DFT results

At the DFT (r2SCAN) level, melt-quenched amorphous 69.3SiO₂–30.7B₂O₃ (mol%) (remark: a learned potential made the glass) shows a total dielectric constant (electronic + ionic) of 3.53. At the DFT (r2SCAN) level, melt-quenched amorphous 66.7SiO₂–30B₂O₃–3.3P₂O₅ (mol%) (remark: a learned potential made the glass) shows a total dielectric constant (electronic + ionic) of 3.60. At the DFT (r2SCAN) level, melt-quenched amorphous Si₀.₈₆Mg₀.₁₄O₁.₃₅₃N₀.₃₃₈ (remark: a learned potential made the glass) shows a total dielectric constant (electronic + ionic) of 5.48. At the DFT (r2SCAN) level, melt-quenched amorphous 72.6SiO₂–27.4Al₂O₃ (mol%) (remark: a learned potential made the glass) shows a total dielectric constant (electronic + ionic) of 5.32.